DFT results

An O atom (bonded to 3 In; 3.96 Å from the defect) at interstitial H (charge -1; as H on metal; nearest metals Zn at 1.7 Å, In at 2.0 Å, Zn at 2.8 Å, In at 3.3 Å and Zn at 3.4 Å) in amorphous In-Ga-Zn-O (In:Ga:Zn = 1:1:4) was studied in r2SCAN (remark: such values missed their lab check; a learned potential made the glass; usually not the lowest form at this charge), where its nuclear quadrupole coupling constant C_Q of ¹⁷O equals 3.82 MHz and its asymmetry parameter of the nuclear quadrupole interaction equals 0.49.
Within r2SCAN, an O atom (bonded to 2 In and 1 Zn; 3.27 Å from the defect) at two interstitial H from a split H2 (charge 0; as one H on metal and a hydroxyl; the metals nearest to either H are In at 1.8 Å, Zn at 2.3 Å, Zn at 2.4 Å, In at 2.8 Å and In at 2.8 Å) in In-Zn-O in the amorphous phase (In:Zn at. ratio 5:1) (remark: such values missed their lab check; a learned potential made the glass) is found to have a nuclear quadrupole coupling constant C_Q of ¹⁷O of 3.61 MHz and an asymmetry parameter of the nuclear quadrupole interaction of 0.11.
An O atom (bonded to 3 Ga; 3.94 Å from the defect) at an O vacancy (charge +2; the missing O was bonded to 3 Ga; nearest metals Ga at 2.0 Å, Ga at 2.1 Å, Ga at 2.2 Å, In at 3.2 Å and Ga at 3.7 Å) in In-Ga-O in the amorphous phase (In:Ga at. ratio 1:2) was studied in LAK on r2SCAN geometries (remark: such values missed their lab check; a learned potential made the glass; includes a lasting rearrangement of the glass), where its nuclear quadrupole coupling constant C_Q of ¹⁷O equals 4.83 MHz.
Within LAK on r2SCAN geometries, an O atom (bonded to 1 In and 3 Zn; 3.71 Å from the defect) at an O vacancy (charge +2; the missing O was bonded to 4 Zn; nearest metals Zn at 2.0 Å, Zn at 2.4 Å, Zn at 2.8 Å, Zn at 2.8 Å and Zn at 3.1 Å) in amorphous In-Zn oxide (In:Zn = 1:2) (remark: such values missed their lab check; a learned potential made the glass; includes a lasting rearrangement of the glass; the sign means little, as η is near 1) is found to have a nuclear quadrupole coupling constant C_Q of ¹⁷O of 2.47 MHz.
Within HSE06 on r2SCAN geometries, an O atom (bonded to 2 Ga; 3.95 Å from the defect) at an O vacancy (charge +2; the missing O was bonded to 3 Ga and 1 Zn; nearest metals Zn at 2.3 Å, Ga at 2.4 Å, Ga at 2.5 Å, Ga at 2.6 Å and Ga at 3.2 Å) in amorphous Ga-Zn oxide (Ga:Zn = 5:1) (remark: such values missed their lab check; a learned potential made the glass; includes a lasting rearrangement of the glass; the sign means little, as η is near 1) is found to have a nuclear quadrupole coupling constant C_Q of ¹⁷O of 5.35 MHz.
An O atom (bonded to 3 Ga and 1 Zn at 1.83 to 2.21 Å) in amorphous Ga-Zn oxide (Ga:Zn = 1:1) (defect-free, quenched sample 3) was studied in HSE06 on r2SCAN geometries (remark: such values missed their lab check; a learned potential made the glass; the sign means little, as η is near 1), where its nuclear quadrupole coupling constant C_Q of ¹⁷O equals -3.12 MHz.
Within LAK on r2SCAN geometries, an O atom (bonded to 3 Ga; 3.15 Å from the defect) at an O vacancy (charge +2; the missing O was bonded to 2 In and 1 Ga; nearest metals In at 2.3 Å, Ga at 2.7 Å, In at 2.8 Å, Ga at 3.1 Å and Ga at 3.3 Å) in amorphous In-Ga-Zn oxide (In:Ga:Zn = 1:4:1) (remark: such values missed their lab check; a learned potential made the glass) is found to have a nuclear quadrupole coupling constant C_Q of ¹⁷O of 5.78 MHz.
Within HSE06 on r2SCAN geometries, an O atom (bonded to 2 Ga and 1 Zn; 3.13 Å from the defect) at an O vacancy holding two H (charge +2; as one H on metal and a hydroxyl; the missing O was bonded to 2 In, 1 Ga and 1 Zn; nearest metals Zn at 2.0 Å, In at 2.2 Å, In at 2.3 Å, Ga at 2.5 Å and In at 3.4 Å) in amorphous In-Ga-Zn-O (In:Ga:Zn = 1:2:1) (remark: such values missed their lab check; a learned potential made the glass) is found to have a nuclear quadrupole coupling constant C_Q of ¹⁷O of 4.94 MHz.
An O atom (bonded to 4 Zn; 3.11 Å from the defect) at interstitial H (charge -1; as a hydroxyl; nearest metals Zn at 2.2 Å, Zn at 2.4 Å, Zn at 2.5 Å, Zn at 2.6 Å and Zn at 2.7 Å) in Ga-Zn-O in the amorphous phase (Ga:Zn at. ratio 1:2) was studied in LAK on r2SCAN geometries (remark: such values missed their lab check; a learned potential made the glass; metals trap two of the electrons, and in HSE06 such forms are almost never as stable as charge +1; includes a lasting rearrangement of the glass), where its nuclear quadrupole coupling constant C_Q of ¹⁷O equals -1.43 MHz.
An O atom (bonded to 1 In and 2 Ga at 1.87 to 2.11 Å) in amorphous In-Ga-Zn-O (In:Ga:Zn = 2:3:1) (pristine structure from quench run 3) was studied in HSE06 on r2SCAN geometries (remark: such values missed their lab check; a learned potential made the glass), where its nuclear quadrupole coupling constant C_Q of ¹⁷O equals 6.24 MHz.
Within HSE06 on r2SCAN geometries, an O atom (bonded to 2 In and 1 Ga; 3.75 Å from the defect) at an O vacancy (charge +2; the missing O was bonded to 3 In; nearest metals In at 2.0 Å, In at 2.3 Å, In at 2.4 Å, Ga at 3.1 Å and Ga at 3.4 Å) in amorphous In-Ga-Zn-O (In:Ga:Zn = 3:2:1) (remark: such values missed their lab check; a learned potential made the glass) is found to have a nuclear quadrupole coupling constant C_Q of ¹⁷O of 5.43 MHz.
Within r2SCAN, an O atom (bonded to 2 Ga and 1 Zn; 2.91 Å from the defect) at an O vacancy (charge 0; the missing O was bonded to 3 Ga; nearest metals Ga at 1.6 Å, Ga at 1.7 Å, Zn at 3.4 Å, Zn at 3.4 Å and Ga at 3.5 Å) in Ga-Zn-O in the amorphous phase (Ga:Zn at. ratio 2:1) (remark: such values missed their lab check; a learned potential made the glass; includes a lasting rearrangement of the glass) is found to have a nuclear quadrupole coupling constant C_Q of ¹⁷O of -4.70 MHz and an asymmetry parameter of the nuclear quadrupole interaction of 0.74.
An O atom (bonded to 3 In; 2.97 Å from the defect) at an O vacancy holding one H (charge +1; as H on metal; the missing O was bonded to 1 In and 2 Ga; nearest metals Ga at 1.9 Å, Ga at 2.2 Å, In at 2.8 Å, In at 3.4 Å and In at 3.5 Å) in amorphous In-Ga-Zn-O (In:Ga:Zn = 3:1:1) was studied in HSE06 on r2SCAN geometries (remark: such values missed their lab check; a learned potential made the glass), where its nuclear quadrupole coupling constant C_Q of ¹⁷O equals 4.77 MHz.
An O atom (bonded to 3 In at 2.08 to 2.16 Å) in amorphous form of In2O3 (pristine structure from quench run 6) was studied in r2SCAN (remark: such values missed their lab check; a learned potential made the glass), where its nuclear quadrupole coupling constant C_Q of ¹⁷O equals 6.41 MHz and its asymmetry parameter of the nuclear quadrupole interaction equals 0.12.
Within r2SCAN, an O atom (bonded to 1 In and 2 Ga at 1.85 to 2.48 Å) in In-Ga-O in the amorphous phase (In:Ga at. ratio 1:5) (pristine structure from quench run 6) (remark: such values missed their lab check; a learned potential made the glass) is found to have a nuclear quadrupole coupling constant C_Q of ¹⁷O of 4.55 MHz and an asymmetry parameter of the nuclear quadrupole interaction of 0.55.
An O atom (bonded to 2 In and 1 Ga; 2.89 Å from the defect) at an O vacancy (charge +2; the missing O was bonded to 3 In and 1 Ga; nearest metals Ga at 1.8 Å, In at 2.1 Å, In at 2.1 Å, In at 2.6 Å and Ga at 3.8 Å) in In-Ga-O in the amorphous phase (In:Ga at. ratio 2:1) was studied in r2SCAN (remark: such values missed their lab check; a learned potential made the glass; includes a lasting rearrangement of the glass; the sign means little, as η is near 1), where its nuclear quadrupole coupling constant C_Q of ¹⁷O equals -4.76 MHz and its asymmetry parameter of the nuclear quadrupole interaction equals 0.96.
Within LAK on r2SCAN geometries, an O atom (bonded to 1 In and 2 Zn; 3.21 Å from the defect) at interstitial H (charge +1; as a hydroxyl; nearest metals Ga at 2.5 Å, Zn at 2.6 Å, Ga at 2.7 Å, In at 2.7 Å and In at 2.8 Å) in amorphous In-Ga-Zn-O (In:Ga:Zn = 1:1:2) (remark: such values missed their lab check; a learned potential made the glass; includes a lasting rearrangement of the glass) is found to have a nuclear quadrupole coupling constant C_Q of ¹⁷O of 1.07 MHz.
An O atom (bonded to 2 In and 2 Zn; 2.60 Å from the defect) at interstitial H (charge -1; as H on metal; nearest metals In at 1.8 Å, In at 1.9 Å, Zn at 2.9 Å, Zn at 3.0 Å and Zn at 3.2 Å) in In-Zn-O in the amorphous phase (In:Zn at. ratio 1:1) was studied in HSE06 on r2SCAN geometries (remark: such values missed their lab check; a learned potential made the glass; usually not the lowest form at this charge), where its nuclear quadrupole coupling constant C_Q of ¹⁷O equals 1.69 MHz.
An O atom (bonded to 4 Zn; 3.57 Å from the defect) at interstitial H (charge -1; as a hydroxyl; nearest metals Zn at 2.4 Å, Ga at 2.4 Å, Zn at 2.5 Å, Zn at 2.7 Å and Zn at 2.7 Å) in Ga-Zn-O in the amorphous phase (Ga:Zn at. ratio 1:5) was studied in HSE06 on r2SCAN geometries (remark: such values missed their lab check; a learned potential made the glass; metals trap two of the electrons, and in HSE06 such forms are almost never as stable as charge +1; includes a lasting rearrangement of the glass; the sign means little, as η is near 1), where its nuclear quadrupole coupling constant C_Q of ¹⁷O equals -1.28 MHz.
An O atom (bonded to 2 Ga and 1 Zn; 3.08 Å from the defect) at an O vacancy (charge 0; the missing O was bonded to 2 Ga and 1 Zn; nearest metals Ga at 1.7 Å, Ga at 1.7 Å, Zn at 2.8 Å, Ga at 3.2 Å and Ga at 3.3 Å) in amorphous In-Ga-Zn oxide (In:Ga:Zn = 1:3:2) was studied in r2SCAN (remark: such values missed their lab check; a learned potential made the glass), where its nuclear quadrupole coupling constant C_Q of ¹⁷O equals 5.37 MHz and its asymmetry parameter of the nuclear quadrupole interaction equals 0.66.
Within r2SCAN, an O atom (bonded to 2 In and 2 Zn; 3.30 Å from the defect) at an O vacancy holding two H (charge +2; as one H on metal and a hydroxyl; the missing O was bonded to 2 In and 2 Zn; nearest metals Zn at 1.8 Å, In at 2.4 Å, In at 2.4 Å, Zn at 2.8 Å and Zn at 3.6 Å) in In-Zn-O in the amorphous phase (In:Zn at. ratio 1:5) (remark: such values missed their lab check; a learned potential made the glass) is found to have a nuclear quadrupole coupling constant C_Q of ¹⁷O of 4.21 MHz and an asymmetry parameter of the nuclear quadrupole interaction of 0.61.
Within r2SCAN, an O atom (of a hydroxyl; neighbours Ga at 1.88 Å (which has 4 O), Ga at 1.92 Å (4 O); H at 0.976 Å; 0.98 Å from the defect) at an O vacancy holding two H (charge +2; as one H on metal and a hydroxyl; the missing O was bonded to 3 Ga; nearest metals Ga at 1.8 Å, Ga at 1.9 Å, Ga at 2.3 Å, Ga at 3.0 Å and Ga at 3.7 Å) in amorphous Ga2O3 (remark: such values missed their lab check; a learned potential made the glass; the sign means little, as η is near 1) is found to have a nuclear quadrupole coupling constant C_Q of ¹⁷O of 7.81 MHz and an asymmetry parameter of the nuclear quadrupole interaction of 0.84.
An O atom (bonded to 2 In and 1 Zn; 3.38 Å from the defect) at interstitial H (charge -1; as a hydroxyl; nearest metals Zn at 2.3 Å, Zn at 2.4 Å, In at 2.4 Å, Zn at 2.5 Å and Ga at 3.3 Å) in amorphous In-Ga-Zn-O (In:Ga:Zn = 2:1:2) was studied in r2SCAN (remark: such values missed their lab check; a learned potential made the glass; it may ionize in a larger cell; metals trap two of the electrons, and in HSE06 such forms are almost never as stable as charge +1), where its nuclear quadrupole coupling constant C_Q of ¹⁷O equals 4.65 MHz and its asymmetry parameter of the nuclear quadrupole interaction equals 0.27.
An O atom (bonded to 1 Ga and 2 Zn at 1.84 to 1.97 Å) in amorphous In-Ga-Zn oxide (In:Ga:Zn = 1:3:6) (defect-free, quenched sample 6) was studied in r2SCAN (remark: such values missed their lab check; a learned potential made the glass), where its nuclear quadrupole coupling constant C_Q of ¹⁷O equals 5.19 MHz and its asymmetry parameter of the nuclear quadrupole interaction equals 0.21.
Within LAK on r2SCAN geometries, an O atom (bonded to 2 In and 1 Ga; to 4 In without the defect; 3.33 Å from the defect) at interstitial H (charge -1; as a hydroxyl; nearest metals Ga at 2.4 Å, In at 2.5 Å, In at 2.6 Å, Ga at 2.6 Å and Ga at 2.8 Å) in amorphous In-Ga oxide (In:Ga = 1:1) (remark: such values missed their lab check; a learned potential made the glass; it may ionize in a larger cell; metals trap two of the electrons, and in HSE06 such forms are almost never as stable as charge +1; includes a lasting rearrangement of the glass) is found to have a nuclear quadrupole coupling constant C_Q of ¹⁷O of 5.50 MHz.
An O atom (of a hydroxyl; neighbours Zn at 1.89 Å (which has 4 O), Zn at 1.97 Å (5 O); H at 0.968 Å; 0.97 Å from the defect) at interstitial H (charge -1; as a hydroxyl; nearest metals Zn at 2.4 Å, Zn at 2.5 Å, Ga at 2.9 Å, Ga at 3.2 Å and In at 3.3 Å) in amorphous In-Ga-Zn-O (In:Ga:Zn = 3:1:2) was studied in HSE06 on r2SCAN geometries (remark: such values missed their lab check; a learned potential made the glass; it may ionize in a larger cell; metals trap two of the electrons, and in HSE06 such forms are almost never as stable as charge +1; includes a lasting rearrangement of the glass; the sign means little, as η is near 1), where its nuclear quadrupole coupling constant C_Q of ¹⁷O equals 6.98 MHz and its asymmetry parameter of the nuclear quadrupole interaction equals 0.93.
An O atom (bonded to 3 In; to 4 In without the defect; 2.91 Å from the defect) at interstitial H (charge -1; as H on metal; nearest metals In at 1.9 Å, In at 2.0 Å, In at 2.7 Å, In at 2.9 Å and In at 3.5 Å) in amorphous In-Ga-Zn-O (In:Ga:Zn = 4:1:1) was studied in HSE06 on r2SCAN geometries (remark: such values missed their lab check; a learned potential made the glass; usually not the lowest form at this charge), where its nuclear quadrupole coupling constant C_Q of ¹⁷O equals 4.63 MHz.
Within LAK on r2SCAN geometries, an O atom (bonded to 2 In, 1 Ga and 1 Zn; 3.09 Å from the defect) at an O vacancy with one H 2.7 Å away (charge -1; as H on metal; the missing O was bonded to 2 In and 1 Zn; the metals nearest to the vacant site are Zn at 1.7 Å, In at 1.7 Å, In at 2.3 Å, Zn at 3.2 Å and In at 3.3 Å) in a-InGaZnO4 (low density, 5.53 g/cc) (remark: such values missed their lab check; a learned potential made the glass; metals trap two of the electrons, and in HSE06 such forms are almost never as stable as charge +1) is found to have a nuclear quadrupole coupling constant C_Q of ¹⁷O of -3.22 MHz.
Within HSE06 on r2SCAN geometries, an O atom (bonded to 4 In and 1 Zn; 3.00 Å from the defect) at an O vacancy with one H 2.2 Å away (charge -1; as H on metal; the missing O was bonded to 1 Ga and 2 Zn; the metals nearest to the vacant site are In at 1.6 Å, In at 1.8 Å, Ga at 2.5 Å, Zn at 2.6 Å and Zn at 3.2 Å) in amorphous In-Ga-Zn-O (In:Ga:Zn = 2:1:3) (remark: such values missed their lab check; a learned potential made the glass; the structure isn't a minimum in HSE06; metals trap two of the electrons, and in HSE06 such forms are almost never as stable as charge +1; includes a lasting rearrangement of the glass) is found to have a nuclear quadrupole coupling constant C_Q of ¹⁷O of -1.02 MHz.
An O atom (bonded to 2 In and 2 Ga; 3.08 Å from the defect) at an O vacancy (charge 0; the missing O was bonded to 1 In, 2 Ga and 1 Zn; nearest metals Ga at 1.6 Å, Ga at 1.6 Å, In at 2.2 Å, Zn at 2.4 Å and In at 3.7 Å) in amorphous In-Ga-Zn-O (In:Ga:Zn = 2:1:1) was studied in LAK on r2SCAN geometries (remark: such values missed their lab check; a learned potential made the glass), where its nuclear quadrupole coupling constant C_Q of ¹⁷O equals -2.93 MHz.
An O atom (bonded to 3 In and 1 Zn; 3.25 Å from the defect) at an O vacancy (charge 0; the missing O was bonded to 4 In; nearest metals In at 1.7 Å, In at 2.4 Å, In at 2.5 Å, In at 2.8 Å and Zn at 3.7 Å) in In-Zn-O in the amorphous phase (In:Zn at. ratio 2:1) was studied in HSE06 on r2SCAN geometries (remark: such values missed their lab check; a learned potential made the glass; includes a lasting rearrangement of the glass), where its nuclear quadrupole coupling constant C_Q of ¹⁷O equals 1.52 MHz.
Within r2SCAN, an O atom (bonded to 1 In, 1 Ga and 1 Zn; 3.14 Å from the defect) at an O vacancy holding two H (charge +2; as one H on metal and a hydroxyl; the missing O was bonded to 2 In and 1 Ga; nearest metals Ga at 1.8 Å, In at 2.3 Å, In at 2.4 Å, Zn at 3.4 Å and Zn at 3.7 Å) in amorphous In-Ga-Zn oxide (In:Ga:Zn = 5:1:6) (remark: such values missed their lab check; a learned potential made the glass) is found to have a nuclear quadrupole coupling constant C_Q of ¹⁷O of 4.27 MHz and an asymmetry parameter of the nuclear quadrupole interaction of 0.79.